{"formula": "PbCd5SeS4Te", "sg": "Cm, monoclinic", "xc": "PBEsol", "formation energy referenced to the Cm phases of PbCd5Se5Te and PbCd5S5Te [meV per atom]": 3.136}
{"formula": "PbCd5Se2S3Te", "sg": "Cm, monoclinic", "xc": "PBE", "remark": "doubtful: it includes the strain energy of another functional's geometry", "formation energy referenced to the Cm phases of PbCd5Se5Te and PbCd5S5Te [meV per atom]": 6.725}